Calculations on CdSnS in Cmcm (at 1 GPa) with OFR2 yield a calculated energy gap of 0.00 eV.